tetragonal RuRh$_8$ (I4/mmm), (001) in-plane biaxial strain of -1% | DFT (PBEsol) | computed electronic band gap 0.00 eV
tetragonal MgPbHg$_2$Te$_4$ (I$\bar{4}$2m), constrained to the MgCdHg$_2$Te$_4$ lattice | B3LYP | computed smallest direct gap 1.968 eV
tetragonal niobyl arsenate (P4/nmm) | PET-MAD-S 1.6 (machine-learned potential) | lowest optical phonon frequency at Γ (imaginary shown as negative) -88.40 cm^-1
Zn7S3Se4 (Imm2), -0.5% biaxial strain in the (001) plane | DFT (PBEsol) | volume per atom 20.9 A^3/atom
orthorhombic CZGeS (Ama2) | v2-sregTM | computed electronic band gap 0.00 eV; vs experiment: Cu2ZnGeS4 (orthorhombic, Pmn21): band gap = 2.0 eV
trigonal LaTiNi$_2$Ge$_2$ (P$\bar{3}$m1), (0001) in-plane biaxial strain of +2% | DFT (PBEsol) | volume per atom 17.3 A^3/atom
hexagonal BaZrAs$_2$ (P6$_3$/mmc) | r2SCAN meta-GGA | volume per atom 26.8 A^3/atom
Cd2Zn2SeTe3 (P3m1) | PBE0-1/3 | computed smallest direct gap 2.137 eV
Cs2SCl2Br4 (I4/mmm) | HSE06 hybrid DFT | computed electronic band gap 2.59 eV
hexagonal zirconium tin carbide (P6$_3$/mmc), constrained to the Zr$_2$GeC lattice | HSE06 hybrid DFT | K$_0$ 208 GPa
chalcopyrite copper gallium ditelluride, uniaxial strain ∥ [110]: +1%, transverse dimensions constant | HSE06 hybrid DFT | ⟨d$_{NN}$⟩ 2.613 Å | minimum first-shell coordination distance d$_{min}$ of Te 2.602 Å | d$_{max}$ from Te to its first coordination shell 2.652 Å
trigonal Mg$_4$Hg$_2$STe$_5$ (P3m1), P = 2 GPa | r2SCAN meta-GGA | electronic density of states near the Fermi level (within about 0.4 eV) 0.240 states/eV per atom
IrCu (Pm-3m) | DFT (PBEsol) | elastic modulus C$_{12}$ 263.7 GPa | elastic modulus C$_{44}$ 161.2 GPa | largest local magnetic moment (spin contribution) 0.433 μ_B | Poisson's ratio ν$_H$ in the Hill approximation 0.395
cubic Au$_2$CoSn (F$\bar{4}$3m) | optPBE-vdW | formation energy from the elements 0.19 eV atom⁻¹
tetragonal ScTiCoZn (P4mm), constrained to the ScZrCoZn lattice | DFT (PBEsol) | electronic density of states near the Fermi level (within about 0.2 eV) 0.945 states/eV per atom | ⟨v$_F$⟩ 2.477 10⁵ m/s | electron spin polarization in an energy window around E$_F$ -6.56 % | largest local magnetic moment (spin contribution) 0.246 μ_B
Ca4BiSe2Cl (I4/mmm) | r2SCAN meta-GGA | G$_{VRH}$ 27.99 GPa | modulus of elasticity (Hill average) 68.70 GPa | elastic modulus C$_{11}$ 98.63 GPa | elastic modulus C$_{12}$ 16.20 GPa | elastic modulus C$_{13}$ 16.78 GPa